VSe2 (vanadium diselenide), free-standing 2D crystal | WC | highest spin moment of any atom 0.924 Bohr magnetons
Sr2UCu2S5(010) (space group C2/m, no. 12), 3.9 Å thick layer | HSEsol | highest spin moment of any atom 1.817 Bohr magnetons
InMn2GaO6 (space group R3) | WC | highest spin moment of any atom 4.269 Bohr magnetons
Sc2V2O7 (space group C2/m, no. 12) | DFT (LDA) | highest spin moment of any atom 1.049 Bohr magnetons
In2CrTeO8 (space group Cmmm), (010) surface, 10.3 Å film | r²SCAN+rVV10 | highest spin moment of any atom 1.901 Bohr magnetons
MgMnO2 (space group P21/m) | DFT-r2SCAN | highest spin moment of any atom 4.462 Bohr magnetons
AgMnBr3 (space group C2/m), (010) surface, 12.2 Å film | DFT-HSE06 (remark: doubtful: the result may have an error that comes from the set-up or the analysis) | highest spin moment of any atom 4.668 Bohr magnetons
MnOF2 (space group P21/c), (010) surface, 9.8 Å film | DFT-PBEsol | highest spin moment of any atom 3.527 Bohr magnetons